Calculated properties

Task: estimate the MACE-MPA-0+D3(BJ) (machine-learned potential) result for SnSi3Ge2N8 (No. 6).
Answer: bulk modulus 159 GPa